Computed values

r²SCAN run on wurtzite GaN in P63mc, Li on Ga's site next to Mg on Ga's site, charge -1, C1 but nearly Cs symmetry, local vibrational mode: the highest of 5, mostly of atoms other than the defect's Li, in a phonon gap finished: fraction of the mode's kinetic energy on one N atom 2.05 Å from the defect Li atom = 0.28, fraction of the mode's kinetic energy on one N atom 2.01 Å from the defect Li atom = 0.27, fraction of the mode's kinetic energy on one N atom 1.95 Å from the defect Li atom = 0.17, fractional contribution of the defect's lithium atom to the kinetic energy of the mode = 0.07
r²SCAN run on α-quartz GeO2 in P3121, vacancy of Ge next to interstitial H, charge -1, C1 symmetry, local vibrational mode: the 5th highest of 5, mostly of atoms other than the defect's H and O, in a phonon gap finished: fraction of the mode's kinetic energy on a Ge atom 1.81 Å from the defect's O atom = 0.30, fractional contribution of a nearby oxygen atom to the kinetic energy of the mode (greater of 2 such contributions) = 0.16, kinetic energy fraction of the mode localized on a Ge atom near the defect = 0.14, normalised kinetic energy distribution (KED) weight of the O atom contributing less to the mode out of 2 nearby = 0.08, fractional contribution of the defect's oxygen atom to the kinetic energy of the mode = 0.03
r²SCAN run on bixbyite diindium trioxide, F substitutional on O adjacent to a C substitutional on O, charge -1, C1 symmetry, local vibrational mode: the 3rd highest of 3, in a phonon gap finished: fractional contribution of the defect's fluorine atom to the kinetic energy of the mode = 0.50, fractional contribution of a nearby oxygen atom to the kinetic energy of the mode (greater of 2 such contributions) = 0.12, fraction of the mode's kinetic energy on one In atom 2.20 Å from the defect F atom = 0.04, fraction of the mode's kinetic energy on one O atom 2.62 Å from the defect F atom = 0.03, normalised kinetic energy distribution (KED) weight of the O atom contributing less to the mode out of 2 nearby = 0.03, fraction of the mode's kinetic energy on one In atom 2.22 Å from the defect F atom = 0.02
r²SCAN run on 2H-tungsten(IV) sulfide, H interstitial adjacent to a Cl substitutional on S, 2H polytype, at the measured lattice, charge 0, Cs symmetry, local vibrational mode: the 5th highest of 6, mostly of atoms other than the defect's H, in a phonon gap finished: fraction of the mode's kinetic energy on a Cl atom 1.85 Å from the defect's H atom = 0.81
r²SCAN run on zincite (zinc monoxide), Sn substitutional on Zn adjacent to a Si substitutional on Zn, charge +2, Cs symmetry, local vibrational mode: the 4th highest of 6, mostly of atoms other than the defect's Si finished: fraction of the mode's kinetic energy on one O atom 1.67 Å from the defect Si atom = 0.39, kinetic energy distribution (KED) fraction for the more strongly contributing of 2 O atoms located 1.66 Å from the defect Si = 0.24, fraction of the mode's kinetic energy on an O atom 1.66 Å from the defect's Si (smaller fraction of 2 such atoms) = 0.21, fractional contribution of the defect's silicon atom to the kinetic energy of the mode = 0.08, fraction of the mode's kinetic energy on one O atom 1.62 Å from the defect Si atom = 0.07
r²SCAN run on zinc-blende InP in F-43m, Mg on In's site next to P on In's site, charge +1, Cs symmetry, local vibrational mode: the 4th highest of 12 found about its light atoms (remark: further local modes may be missing) finished: fractional contribution of the defect's phosphorus atom to the kinetic energy of the mode = 0.48, mode kinetic energy fraction on the largest contributor of the 3 P neighbors 2.27 Å from the defect's P = 0.10, fraction of the mode's kinetic energy on one P atom 2.27 Å from the defect P (2nd largest among 3 such atoms) = 0.10, fractional contribution of the defect's magnesium atom to the kinetic energy of the mode = 0.08, kinetic energy fraction of the mode localized on the larger contributor of the 2 P neighbors at 2.50 Å from the defect Mg = 0.04, squared amplitude of the normalised mass-weighted eigenvector on a P atom 2.50 Å from the defect Mg, smaller of 2 such values = 0.04
r²SCAN run on CuAu-type In0.5Ga0.5As, H interstitial adjacent to a missing In atom, In and Ga in alternate (001) planes (the real alloy is mostly random), charge -1, Cs symmetry, local vibrational mode: the highest of 3, mainly a stretch of As-H finished: fractional contribution of the defect's hydrogen atom to the kinetic energy of the mode = 0.99, inclination to the c axis of the motion of the hydrogen atom in the defect = 58 °
r²SCAN run on diamond-cubic germanium in Fd-3m, N at a substitutional site adjacent to C at a substitutional site, at the measured lattice, charge 0, C3v symmetry, local vibrational mode: the highest of 3, 2-fold degenerate (remark: the cell may be too small) finished: fractional contribution of the defect's carbon atom to the kinetic energy of the mode = 0.93, squared amplitude of the normalized mass-weighted eigenvector on a Ge atom 2.00 Å from the defect C, largest of 3 such values = 0.02, squared amplitude of the normalized mass-weighted eigenvector on a Ge atom 2.00 Å from the defect C, 2nd largest of 3 such values = 0.02, 3rd largest fractional contribution to the mode kinetic energy among the 3 Ge neighbors 2.00 Å away from the C of the defect = 0.02
r²SCAN run on 4H-carborundum in P6_3mc, missing C atom adjacent to an Al substitutional on Si, 4H polytype, charge -2, Cs symmetry, local vibrational mode: the highest of 3, mostly of atoms other than the defect's Al, in a phonon gap finished: kinetic energy fraction of the mode localized on the larger contributor of the 2 C neighbors at 2.05 Å from the defect Al = 0.22, fractional contribution of a nearby carbon atom to the kinetic energy of the mode (greater of 2 such contributions) = 0.14, fraction of the mode's kinetic energy on a C atom 2.10 Å from the defect's Al atom = 0.09, normalised kinetic energy distribution (KED) weight of the C atom contributing less to the mode out of 2 nearby = 0.06, squared amplitude of the normalised mass-weighted eigenvector on a C atom 2.05 Å from the defect Al, smaller of 2 such values = 0.05
r²SCAN run on MgO (magnesium monoxide) in Fm-3m, H interstitial adjacent to a Li substitutional on Mg, charge 0, Cs symmetry, local vibrational mode: the highest of 2, mainly a stretch of O-H finished: fractional contribution of the defect's hydrogen atom to the kinetic energy of the mode = 0.94, fraction of the mode's kinetic energy on one O atom 0.97 Å from the defect H atom = 0.06, angle of the mode eigenvector to a ⟨110⟩ axis at the defect's hydrogen atom = 21 °
r²SCAN run on cubic gallium monoarsenide, Si substitutional on Ga adjacent to a N substitutional on As, charge -1, Cs symmetry, local vibrational mode: the highest of 5, shared by the defect's Si and N finished: fractional contribution of the defect's nitrogen atom to the kinetic energy of the mode = 0.75, fractional contribution of the defect's silicon atom to the kinetic energy of the mode = 0.24, angle of the mode eigenvector to a ⟨100⟩ axis at the defect's nitrogen atom = 6 °
r²SCAN run on molybdenite (moly disulfide) in P6_3/mmc, N substitutional on S adjacent to a Cl substitutional on S, 2H polytype, at the measured lattice, charge 0, C3v symmetry, local vibrational mode: the 2nd highest of 3 finished: fractional contribution of the defect's nitrogen atom to the kinetic energy of the mode = 0.86, kinetic energy fraction of the mode localized on a Cl atom near the defect = 0.04, squared amplitude of the normalized mass-weighted eigenvector on a Mo atom 1.99 Å from the defect N, largest of 3 such values = 0.03, squared amplitude of the normalized mass-weighted eigenvector on a Mo atom 1.99 Å from the defect N, 2nd largest of 3 such values = 0.03, 3rd largest fractional contribution to the mode kinetic energy among the 3 Mo neighbors 1.99 Å away from the N of the defect = 0.03, inclination to the c axis of the motion of the nitrogen atom in the defect = 1 °
r²SCAN run on cubic scandium sesquioxide in Ia-3, H interstitial adjacent to a F substitutional on O, charge -1, C1 symmetry, local vibrational mode: the highest of 3 finished: fractional contribution of the defect's hydrogen atom to the kinetic energy of the mode = 0.98, angle of the mode eigenvector to a ⟨111⟩ axis at the defect's hydrogen atom = 13 °
r²SCAN run on monoclinic zirconium(IV) oxide in P2_1/c, Si substitutional on Zr adjacent to a La substitutional on Zr, charge -1, C1 symmetry, local vibrational mode: the 2nd highest of 3, mainly a stretch of O-Si finished: fraction of the mode's kinetic energy on one O atom 1.65 Å from the defect Si atom = 0.46, fractional contribution of the defect's silicon atom to the kinetic energy of the mode = 0.30, fraction of the mode's kinetic energy on one O atom 1.67 Å from the defect Si atom = 0.13, fraction of the mode's kinetic energy on one O atom 1.68 Å from the defect Si atom = 0.03
r²SCAN run on rutile tin(IV) oxide in P4_2/mnm, Si substitutional on Sn, charge 0, D2h symmetry, local vibrational mode: the 3rd highest of 3, in a phonon gap (remark: may lie within the host's longitudinal optical band) finished: weight in the mode's kinetic energy distribution (KED) of a single O at 1.85 Å from the defect Si, 4th highest of 4 such atoms = 0.04, inclination to the c axis of the motion of the silicon atom in the defect = 89 °
r²SCAN run on zinc blende cadmium(II) telluride, missing Cd atom adjacent to a P substitutional on Te, charge -2, C3v symmetry, local vibrational mode: the 2nd highest of 2 (remark: may lie within the host's longitudinal optical band) finished: fractional contribution of the defect's phosphorus atom to the kinetic energy of the mode = 0.31, squared amplitude of the normalized mass-weighted eigenvector on a Cd atom 2.52 Å from the defect P, largest of 3 such values = 0.15, squared amplitude of the normalized mass-weighted eigenvector on a Cd atom 2.52 Å from the defect P, 2nd largest of 3 such values = 0.15, 3rd largest fractional contribution to the mode kinetic energy among the 3 Cd neighbors 2.52 Å away from the P of the defect = 0.15, angle of the mode eigenvector to a ⟨111⟩ axis at the defect's phosphorus atom = 0 °
r²SCAN run on h-BN in P63/mmc, C on B's site next to C on N's site, at the measured lattice, charge 0, C2v symmetry, local vibrational mode: the only one, shared by the defect's C and C (remark: may lie within the host's longitudinal optical band) finished: proportion of the vibrational mode's kinetic energy carried by one atom of the defect's carbon pair = 0.38, fractional contribution to the mode's kinetic energy from the defect's other carbon atom = 0.33, fraction of the mode's kinetic energy on one N atom 1.41 Å from the defect C atom = 0.02, tilt of the oscillation direction away from the c-axis for one of the two C atoms of the defect complex = 90 °